[r2SCAN meta-GGA] Sr3In2Ge3O12 garnet, for T = 600 K: κ_lat = 3.4 W m⁻¹ K⁻¹, lattice thermal conductivity κl in the absence of isotopic disorder = 3.6 W m⁻¹ K⁻¹, lattice thermal conductivity at a grain size of 100 nm = 2.7 W m⁻¹ K⁻¹, lattice thermal diffusivity = 1.2 mm²/s, volumetric heat capacity at constant volume = 2.86 MJ/(m³ K), anharmonic phonon line width in % of frequency (heat-capacity-weighted average) = 3.1
[r2SCAN+rVV10] 1T-HfTe2 in P-3m1, at 300 K: κ_lat = 5.5 W m⁻¹ K⁻¹, lattice thermal conductivity κl in the absence of isotopic disorder = 5.5 W m⁻¹ K⁻¹, lattice thermal conductivity at a grain size of 100 nm = 3.4 W m⁻¹ K⁻¹, lattice thermal diffusivity = 4.2 mm²/s, volumetric heat capacity at constant volume = 1.31 MJ/(m³ K), anharmonic phonon line width in % of frequency (heat-capacity-weighted average) = 1.7